First-principles data

Task: estimate the PBEsol+DMFT result for Fe5Co3PdNi (space group P4mm).
Answer: largest long-lived d-shell local moment in the paramagnetic state 2.462 μB and largest instantaneous d-shell moment m_inst 2.722 μB

Q: What does PBEsol+DMFT give for NiAl₅ (space group P4/mmm)?
A: The largest long-lived d-shell local moment in the paramagnetic state is 0.044 μB, the largest instantaneous d-shell moment m_inst is 0.947 μB and the quasiparticle mass renormalisation is 1.049.

Task: estimate the PBEsol+DMFT result for Fe3Si (space group Fm-3m).
Answer: largest long-lived d-shell local moment in the paramagnetic state 2.357 μB and largest instantaneous d-shell moment m_inst 2.619 μB

Q: What does PBEsol+DMFT give for paramontroseite vanadium dioxide?
A: The largest long-lived d-shell local moment in the paramagnetic state is 0.711 μB and the largest instantaneous d-shell moment m_inst is 1.585 μB.